crystal  symmetry  system  functional  remark  result
cubic Y2O3  Ia-3, #206  interstitial Ni diffusion, path: the lowest for long-range travel, charge +2  r2SCAN  not checked against measurements  migration energy barrier 1.22 eV; migration volume (positive if pressure raises the barrier) 3.8 Å³
monoclinic HfO2  P21/c  La on Hf's site next to interstitial Cu, net spin 0 μB at charge +2 and 1 μB at charge +1, in a metastable form at charge +1  r2SCAN  such energies were too low in their lab check  vertical emission energy for radiative electron capture at charge state +2 2.98 eV
(0001)-oriented hexagonal La2O3 with a hydroxylated surface carrying 10.0 OH sites per nm²  -  C atom (in C2H3O2; bonded to 2 O and C) of reacted acetic acid (split into C2H3O2 (on La) and H (on O)), coverage 0.83 per nm²  r2SCAN on r2SCAN+rVV10 geometries  one of several forms of this termination; the surface is metastable, as it has a lower form; other products may be lower; a little less sure, as it converged slowly  net Bader charge of the core-ionized carbon atom, core-hole charge included 0.47 e; number of electrons gained by the adsorbate on core-hole formation from Bader analysis, which overestimates the charge transfer 0.18
Ag  Fm-3m, #225  In_Ag–Mn_Ag defect pair, 108-site supercell, 4.11 Å apart, on lattice sites 4.11 Å apart, sharing 4 host neighbours  r2SCAN  -  closest Mn-Ag contact 2.89 Å; displacement of Mn from the ideal lattice site 0.00 Å
antipolar orthorhombic (Pbca) Hf0.5Zr0.5O2 with Mg on 6.25% of the cation sites and compensating vacancies on 3.12% of the O sites  -  clamped to the polar phase's (111) plane at +2% biaxial strain, in its own lowest orientation, one quasi-random Hf15Zr15Mg2O62 cell  r2SCAN+rVV10  not checked against measurements  energy relative to the polar orthorhombic Pca2_1 film -5.9 meV per formula unit
amorphous In-Ga-Zn oxide (In:Ga:Zn = 3:2:1)  -  O atom (bonded to 2 In and 1 Zn; to 2 In, 1 Ga and 1 Zn without the defect; 3.72 Å from the defect) at an O vacancy (charge +2; the missing O was bonded to 2 In, 1 Ga and 1 Zn; nearest metals Ga at 2.0 Å, In at 2.1 Å, Zn at 2.2 Å, In at 2.2 Å and In at 3.4 Å)  r2SCAN  not checked against measurements; a learned potential made the glass; without the cell's charged background, about 0.2 eV higher per unit of positive charge; with the core hole its sign may differ  initial-state chemical shift of the O 1s binding energy from its mean in the defect-free film -0.57 eV; change in the atom's initial-state O 1s binding energy on introducing the defect -0.33 eV
free pair of neutral lutetium and mercury atoms  -  lowest electronic state found, positive if the Hg end is positive  scalar-relativistic r2SCAN  -  μ(R = 1.6 Å) -4.10 D; μ(R = 1.8 Å) -0.79 D; μ(R = 2 Å) -0.75 D; μ(R = 2.2 Å) -0.71 D; μ(R = 2.4 Å) -0.73 D; μ(R = 2.6 Å) -0.79 D
amorphous mixed oxide of indium, gallium and zinc in the atomic proportions 2:1:1  -  O atom (bonded to 3 In and 1 Ga; 2.59 Å from the defect) at an O vacancy holding one H (charge -1; as H on metal; the missing O was bonded to 1 In, 2 Ga and 1 Zn; nearest metals Ga at 1.6 Å, Ga at 1.6 Å, Zn at 2.1 Å, In at 2.1 Å and In at 3.7 Å)  HSE06 on r2SCAN geometries  such values missed their lab check; a learned potential made the glass; it may ionize in a larger cell; metals trap two of the electrons, and in HSE06 such forms are almost never as stable as charge +1  ¹⁷O quadrupolar coupling constant C_Q -3.02 MHz